DFT results

the sublimation Y2(OtBu)2(C5H5)4(s) → Y2(OtBu)2(C5H5)4(g) (molecular solid in P21/c, primitive cell of 2 formula units, assumed to pack like the corresponding erbium compound) was studied in r2SCAN-D4//rev-vdW-DF2 (remark: the same calculation in rev-vdW-DF2 missed its lab check on differences between like compounds), where its static sublimation energy without vibrational contributions equals 148.6 kJ/mol, its heat of sublimation at 298 K equals 144.6 kJ/mol and its DFT-D4 dispersion term in the electronic sublimation energy equals 98.4 kJ/mol.

the sublimation Al2(C6H15OSi)4H2(s) → Al2(C6H15OSi)4H2(g) (C6H15OSi has SMILES CC(C)(C)[Si](C)(C)[O-]) (molecular crystal, space group Pbcn, 4 formula units per primitive cell) was studied in r2SCAN+rVV10//rev-vdW-DF2 (remark: the same calculation in rev-vdW-DF2 missed its lab check on differences between like compounds), where its static sublimation energy without vibrational contributions equals 158.3 kJ/mol and its latent heat of sublimation at 298 K, estimated by subtracting 2RT from the static energy equals 153.4 kJ/mol.